First-principles data

## orthorhombic MgW in Cmmm, under -1.5% of biaxial strain in the (001) plane
PBEsol results
density of states within about 0.4 eV of the Fermi level: 0.579 states/eV per atom

## rhombohedral Hf3Zr2N5 in R-3m, O-on-N substitution (site 1 of 3), 6.67% O
r2SCAN results
density of states within about 0.4 eV of the Fermi level: 0.315 states/eV per atom

## YCu in Pm-3m, La substituting for Y, 12.5% La
PBE results
density of states within about 0.4 eV of the Fermi level: 0.749 states/eV per atom

## orthorhombic Ti4W2NbMoSi8 in Amm2
LAK results
density of states within about 0.4 eV of the Fermi level: 0.388 states/eV per atom